Simulation summary

Sb2Se3, Sn substituting for Sb in a sheet, 1 in 14 by PBEsol → length of lattice vector a 3.995 angstrom, distance between the outermost atomic planes 6.849 angstrom, ⟨d_NN⟩ (dopant site, 6-fold coordination) 2.875 angstrom, areal strain based on area per atom -0.151 %
GeSiO4 (Pmmm) by HSE06 → theoretical band gap E_g 5.0 eV
SnGe2SeTe2 (P3m1), Sb_{Ge} (next to 6 Te), 1 in 8 by SevenNet-0 (machine-learned potential) → ΔE_sub 0.1 eV
AlGa3As4 (Pm-3m), Hg_{Al}, 1 in 4 by PBEsol → ΔE_sub 1.0 eV
TiNbB2(010) (Amm2), 9.8 Å film by LDA → electron work function 4.1 eV
zinc-blende tin carbide(110), 9.0 Å film, hydrogen-capped by MS2 → IP 4.7 eV
NbWSe4 (Pmmn) by r²SCAN+rVV10 (remark: doubtful) → electronic density of states near the Fermi level (within about 0.4 eV) 0.428 states/eV per atom
TiMoAl10 (R-3), Sn_{Al} (next to 9 Al and 3 Ti), 1 in 40 by BLYP → electronic density of states near the Fermi level (within about 0.4 eV) 0.385 states/eV per atom
BaSnS2 (P21/c), (010) surface, 12.1 Å film by r²SCAN → mean NN distance 2.693 angstrom, slab thickness between the outermost nuclei 9.223 angstrom, separation of the closest pair of atoms 2.515 angstrom
LaAlTa2O8 (C2), neutral O vacancy (site 2 of 4), 36-atom cell by PBE0@PBE → theoretical largest energy gap near the Fermi level 3.502 eV, theoretical highest occupied to lowest unoccupied eigenvalue gap 2.644 eV
Be2Al3GaO8 (Pm) by HSE06 → theoretical largest energy gap near the Fermi level 5.538 eV, theoretical highest occupied to lowest unoccupied eigenvalue gap 5.538 eV
In2AlP3 (P-3m1), neutral P vacancy (next to 3 Al and 3 In), 24-atom cell, from the pure elements by PET-MAD-S 1.6 (machine-learned potential) → E_form 0.2 eV
SbBN2 (P3m1) by rev-vdW-DF2 (remark: doubtful) → lattice parameter c 15.06 angstrom
LuScSi2O7 (C2), N_{O} (site 1 of 4), 1 in 21 by PBE → ΔE_sub 5.2 eV
PbSnS2 (R-3m) by HSE06@PBE → theoretical band gap E_g 0.0 eV; vs measured: PbSnS2 (Pnma): optical gap = 1.05 eV
GaAl4P5(100) (Imm2), 7.8 Å film by r²SCAN → E_vac − E_CBM 4.2 eV